{"formula": "Ag3Cu2Al2", "sg": "R3m", "case": "(11-20) surface, 5.6 Å film", "xc": "r²SCAN+SOC", "E_vac − EF [eV]": 4.0}